VGe2 in P6_222, at the lattice parameters of TiGe2 by DFT (LDA) (remark: doubtful) → largest spin moment on one atom 0.000 μB
ScCo2B2 in Fddd by SevenNet-l3i5 (machine-learned potential) (remark: doubtful: it relaxed to a cell whose proportions differ from the given one's by over 8%) → energy of formation -0.5 eV/atom
Al4S4TeSe in Cm, biaxial ε∥ = -1.5%, (100) plane by r²SCAN+D3(BJ) (remark: without LO-TO splitting) → top optical phonon 508 cm-1
Ra2ZnSeO6 in Fm-3m by DFT (PBEsol) → lowest optical phonon at the zone centre (negative if imaginary) 86.29 cm⁻¹